Calculated properties

PET-OMat-S (machine-learned potential) run on ordered In0.5Al0.5Sb0.25As0.75 in P-4m2 finished: formation energy = -0.28 eV per atom
WC run on CaLuZn intermetallic in I4mm finished: formation energy = -0.13 eV per atom
DFT-LDA run on ordered Cs0.5Rb0.5PbI3 in Pmn2_1 finished: formation energy = -1.32 eV per atom
WC run on zirconium niobium vanadium nitride Zr2Nb2VN5 in P3m1 (remark: doubtful: it includes the strain energy of another functional's geometry) finished: formation energy = -1.35 eV per atom
mBEEF run on sodium copper chloride Na3CuCl4 in I-42m finished: formation energy = -1.64 eV per atom
RPA@r2SCAN run on PdAuZn intermetallic in I4mm finished: formation energy = -0.38 eV per atom
WC run on Mo3W2Ru intermetallic in P4/mmm (remark: doubtful: it includes the strain energy of another functional's geometry) finished: formation energy = 0.12 eV per atom
TPSS run on C15 Co2Ti (remark: doubtful: it includes the strain energy of another functional's geometry) finished: formation energy = -0.29 eV per atom